{"formula": "copper(I) selenide", "sg": "Pn-3m, No. 224", "xc": "DFT (LDA)", "second-order elastic constant C11 [GPa]": 64.72, "second-order elastic constant C12 [GPa]": 64.90, "second-order elastic constant C44 [GPa]": -1.97}
{"formula": "intermetallic GaSn2", "sg": "Fm-3m, No. 225", "xc": "DFT (PBEsol)", "second-order elastic constant C11 [GPa]": 56.90, "second-order elastic constant C12 [GPa]": 46.27, "second-order elastic constant C44 [GPa]": -5.71}
{"formula": "calcium zirconate", "sg": "P4mm, No. 99", "xc": "SevenNet-0 (machine-learned potential)", "remark": "doubtful: the cell is unstable against strain in DFT", "second-order elastic constant C11 [GPa]": 200.9, "second-order elastic constant C12 [GPa]": 48.05, "second-order elastic constant C13 [GPa]": 75.92, "second-order elastic constant C33 [GPa]": 62.08, "second-order elastic constant C44 [GPa]": -22.63}
{"formula": "ZrSiC2", "sg": "R3m, No. 160", "xc": "DFT (r2SCAN)", "remark": "doubtful: the cell is unstable against strain in DFT", "second-order elastic constant C11 [GPa]": 285.6, "second-order elastic constant C12 [GPa]": 87.55, "second-order elastic constant C13 [GPa]": 95.05, "second-order elastic constant C33 [GPa]": 370.0, "second-order elastic constant C44 [GPa]": -8.61}
{"formula": "potassium lithium fluoride (K4LiF5)", "sg": "R-3m, No. 166", "xc": "SevenNet-0 (machine-learned potential)", "second-order elastic constant C11 [GPa]": 24.24, "second-order elastic constant C12 [GPa]": 45.97, "second-order elastic constant C13 [GPa]": 22.15, "second-order elastic constant C33 [GPa]": 60.02, "second-order elastic constant C44 [GPa]": 18.03}
{"formula": "CaCuGeSe3", "sg": "P-6, No. 174", "xc": "PET-OMat-S (machine-learned potential)", "second-order elastic constant C11 [GPa]": 89.46, "second-order elastic constant C12 [GPa]": 53.23, "second-order elastic constant C13 [GPa]": 17.61, "second-order elastic constant C33 [GPa]": 97.52, "second-order elastic constant C44 [GPa]": -5.03}
{"formula": "B1 cadmium sulfide", "xc": "revPBE", "second-order elastic constant C11 [GPa]": 136.8}
{"formula": "face-centered cubic niobium", "xc": "GFN1-xTB (tight binding)", "remark": "doubtful: the cell is unstable against strain in DFT", "second-order elastic constant C11 [GPa]": 25.05, "second-order elastic constant C12 [GPa]": 119.8, "second-order elastic constant C44 [GPa]": -40.63}
{"formula": "sodium oxide", "sg": "Pn-3m, No. 224", "xc": "LDA+U", "second-order elastic constant C11 [GPa]": 30.35, "second-order elastic constant C12 [GPa]": 36.77, "second-order elastic constant C44 [GPa]": 14.68}
{"formula": "tin zinc oxide (SnZnO2)", "sg": "P4mm, No. 99", "xc": "PBE+D3(BJ)", "remark": "doubtful: the cell is unstable against strain in DFT", "second-order elastic constant C11 [GPa]": 90.61, "second-order elastic constant C12 [GPa]": 83.84, "second-order elastic constant C13 [GPa]": 9.58, "second-order elastic constant C33 [GPa]": 20.37, "second-order elastic constant C44 [GPa]": -5.14}
{"formula": "tungsten", "sg": "Fm-3m, No. 225", "xc": "DFT (PBEsol)", "remark": "doubtful: the cell is unstable against strain in DFT", "second-order elastic constant C11 [GPa]": 72.47, "second-order elastic constant C12 [GPa]": 420.8, "second-order elastic constant C44 [GPa]": -139.2}
{"formula": "tungsten zirconium nitride (W2ZrN3)", "sg": "P3m1, No. 156", "xc": "PET-OMAD-S (machine-learned potential)", "second-order elastic constant C11 [GPa]": 273.9, "second-order elastic constant C12 [GPa]": 187.2, "second-order elastic constant C13 [GPa]": 206.1, "second-order elastic constant C33 [GPa]": 561.6, "second-order elastic constant C44 [GPa]": -2.67}